Calculated properties

According to r2SCANh, ordered Al0.75In0.25Sb0.75As0.25 (space group R3m, #160) (remark: doubtful: it includes the strain energy of another functional's geometry) has a formation energy referenced to the P-43m phases of In4Sb3As and Al4Sb3As of 5.568 meV atom⁻¹.